Calculations on HfCa₆Se₅S₃ (space group Fmm2) with optB88-vdW yield a formation energy from the elements of -2.12 eV atom⁻¹.

Calculations on NiFeHfSi₂ (space group I4̄m2) with DFT (r2SCAN) yield a frequency of the lowest Γ-point optical mode (negative values denote imaginary frequencies) of 137.4 1/cm.

Calculations on Al₂SSe₂ (space group Cc) (-2% biaxial strain in the (010) plane) with DD-r²SCANH yield a calculated energy gap of 4.50 eV.

With DFT (r2SCAN), we obtain for ideal β-cristobalite GeO₂ (space group Fd3̄m) a frequency of the highest optical mode at Γ in the computed cell of 1117 1/cm.